Calculated properties

formula & functional & remark & thermochemical threshold energy at 0 K [eV] \\
\hline
the gas-phase ion-pair formation e⁻ + SbO(OH)2 → SbO(OH)⁺ + OH⁻ + e⁻ & r2SCAN-D4//ωB97X-D3(BJ) & not checked against measurements & 9.97 \\
gas-phase dissociative ionization e⁻ + Ta(OMe) → Ta + OCH3⁺ (rearranged) + 2 e⁻ & ωB97M-V//ωB97X-D3(BJ) & not checked against measurements; includes a large, rough spin-orbit shift; an atom's spin-orbit lowering may be too small & 11.39 \\